We ran HSE06 + spin-orbit coupling on Cd4TeS3 (R3m) and found that its undoped Seebeck coefficient with scattering by density of states (300 K) is -586 μV/K, its undoped Seebeck coefficient with scattering by density of states (600 K) is -313 μV/K and its undoped Seebeck coefficient with scattering by density of states (900 K) is -225 μV/K.
When Bi2MgCaSr (Cmc2_1) is calculated with r²SCAN and r²SCAN+rVV10 (remark: signs depend on the cell's orientation), the ions' part of the Pockels coefficient (r33) is 1.26 pm/V, the ions' part of the Pockels coefficient (r23) is -0.83 pm/V, the ions' part of the Pockels coefficient (r51) is 0.18 pm/V, the ions' part of the Pockels coefficient (r42) is -0.05 pm/V and the ions' part of the Pockels coefficient (r13) is -0.77 pm/V.
When electrons in NdPdBi (F-43m) is calculated with r²SCAN + spin-orbit coupling (remark: The undoped crystal's own electrons and holes change the coefficient by 10 μV/K or more up to 10¹⁹ per cm³ at 300 K, up to 10²⁰ at 600 K and up to 10²⁰ at 900 K, and the second set's often at heavier doping and lower temperature too. Those values hang on the gap, and on giving electrons and holes the same relaxation time. In the DFT code and without spin-orbit coupling, HSE06 gives these bands a gap of 0.35 eV), the Seebeck coefficient at 900 K (doping 1e+18 per cm³) is -24 μV/K, the Seebeck coefficient at 900 K (doping 1e+19 per cm³) is -42 μV/K, the Seebeck coefficient at 900 K (doping 1e+20 per cm³) is -174 μV/K and the Seebeck coefficient at 900 K (doping 1e+21 per cm³) is -126 μV/K.
When VSe (P63/mmc) is calculated with r2SCAN, the highest mode slope is 4.8 cm-1/GPa, the highest mode Gruneisen parameter is 1.54, the least Gruneisen parameter of modes from 50 cm-1 is 1.3 and the bulk modulus is 83 GPa.